First-principles data

We ran LDA on r²SCAN+rVV10 geometries on a 180° ferroelectric domain wall lying in the (11$\bar{2}$0) plane of wurtzite Al$_{0.750}$In$_{0.250}$N (the armchair inversion boundary, one random arrangement of 240 sites) (remark: not checked against measurements) and found that its DW energy is 312 mJ/m² and its average activation energy per unit wall area for moving a flat domain wall by one step is 281 mJ/m².
We ran PBE0-D3(BJ)//ωB97X-D3(BJ) on gaseous SiCl3(NEt2) (name: trichloro(diethylamino)silane) (remark: not checked against measurements) and found that its vertical ionization energy is 8.70 eV, its adiabatic ionisation energy is 8.20 eV, its EA (adiabatic) is 0.29 eV and its vertical photodetachment energy of the anion is 2.38 eV.
We ran r2SCAN meta-GGA on S on Si's site next to interstitial F in diamond cubic Si [Fd-3m] (in its lowest form at each charge) and found that its Ω$_{rel}$ at q = 0 is 9.6 Å3, its biaxial strain coefficient of the formation energy, (001) plane, tensile strain positive, charge state q = 0 is -74 meV/%, its rate of change of the formation energy with uniaxial-stress tensile strain along [110], q = 0, lowest value over orientations is -95 meV/% and its strain derivative of the defect formation energy for uniaxial stress along [110] (tensile strain positive), charge state 0, maximum over defect orientations is 26 meV/%.
When polar orthorhombic HfO$_{2}$ (space group 29) with cation-site Pb at 9.38% and compensating O vacancies on 4.69% of the O sublattice (stress-free, one quasi-random Hf29Pb3O61 cell) is calculated with DFT-LDA (remark: not checked against measurements), the unit-cell parameter a is 5.227 Å, the b-axis lattice parameter is 4.967 Å and the c lattice parameter is 5.060 Å.
We ran r²SCAN+rVV10 on Mg/Nb co-doped rocksalt GaN with 33.3% Mg and 16.7% Nb on the cation sites (stress-free, one quasi-random Ga24Mg16Nb8N48 cell) and found that its Q$_{Bader}$(Ga), mean is 1.71 e, its Q$_{Bader}$(Nb), mean is 2.45 e, its Q$_{Bader}$(Mg), mean is 1.72 e and its Q$_{Bader}$(N), mean is -1.84 e.
We ran r²SCAN-D4//ωB97X-D3(BJ) on the gas-phase reaction Al(CH3CH(CH3)O)(CH3)2 + Si(OCH3)(OSiH3)3 → Al(CH3CH(CH3)O)(CH3O)(CH3) + Si(CH3)(OSiH3)3 (second reactant: a molecular model of a methoxy group; surface modeled: silica) (remark: not checked against measurements) and found that its enthalpy barrier at 298 K with respect to the free reactants on the singlet potential energy surface is 10.0 kJ/mol.
We ran ωB97M(2) with measured sublimation enthalpies on the reaction Ru(EtCp)2(g) + CH3OH(g) → Ru(s) + 2 EtCpH(g) + HCHO(g) (EtCpH: 1-ethylcyclopentadiene) (remark: the same calculation in ωB97M-V missed its lab check) and found that its ΔH$_{rxn}$(298 K) is 1.95 eV.
When antimony-doped 4H-SiC (P6_3mc) containing 3.0×10²¹ cm⁻³ of substitutional Sb_Si (6.25% of that sublattice) (periodic array of neutral dopants, site beside 4 C (quasi-cubic), at the undoped r2SCAN lattice, site symmetry 3m, no spin-orbit coupling) is calculated with r2SCAN meta-GGA (remark: not checked against measurements; another form is close in energy, and other methods may prefer it; the Fermi level is uncertain), the E$_{F}$ − E$_{C}$ is 0.525 eV.
We ran r2SCAN meta-GGA on F on O's site in amorphous In-Ga-Zn oxide (In:Ga:Zn = 5:1:6) (at an O site originally bonded to Zn at 1.91 Å, Zn at 1.93 Å, Zn at 1.94 Å, Zn at 1.98 Å) (remark: a learned potential made the glass; not checked against measurements; one site in one model) and found that its reaction energy E$_{r}$ for occupying the vacant O site from ½F$_{2}$ (charge state going from 0 to +1, electron chemical potential at the CBM, negative if downhill) is -4.76 eV and its reaction energy E$_{r}$ for occupying the vacant O site from ½F$_{2}$ (charge state going from +2 to +1, electron chemical potential at the CBM, negative if downhill) is -4.46 eV.
When Hf_W–H_ad complex in free-standing monolayer 2H-WSe$_{2}$ is calculated with HSE06 hybrid DFT (remark: the same atoms are lower as another defect; such sites, shapes and spins missed their lab check), the Hf–H bond length to the nearest neighbor (q = 0) is 2.04 Å, the Q$_{B}$(Hf) at q = 0 is 1.83 e, the H–Se bond length to the nearest neighbor (q = 0) is 1.59 Å, the Q$_{B}$(H) at q = 0 is -0.09 e, the net magnetic moment from spin at q = -1 is 0.0 Bohr magnetons and the Hf–H bond length to the nearest neighbor (q = -1) is 2.01 Å.
We ran transition-state theory on r²SCAN+rVV10 on one Ne atom in non-crystalline Al$_{2}$O$_{3}$ (at one cell's bottleneck, in a ring of 4 Al and 4 O atoms, centred 1.62 Å from the nearest atom of the undisturbed glass, closest contact Ne to O 2.19 Å) (remark: not checked against measurements; a learned potential made the glass; bonds of the glass change; uncertain by an order of magnitude or more; a real film may be far more permeable) and found that its base-10 logarithm of the gas permeability of that cell in mol/(m·s·Pa) at 25 °C in the dilute limit is -62.2, its base-10 logarithm of the gas permeability of that cell in mol/(m·s·Pa) at 200 °C in the dilute limit is -44.4 and its base-10 logarithm of the gas permeability of that cell in mol/(m·s·Pa) at 400 °C in the dilute limit is -35.3.
We ran r²SCAN+rVV10 on P21/c-ZrO$_{2}$ (clamped to the polar phase's (011) plane at 0% biaxial strain, in its own lowest orientation) and found that its average dynamical charge of Zr, Born (transverse) is 5.34 e and its average dynamical charge of O, Born (transverse) is -2.67 e.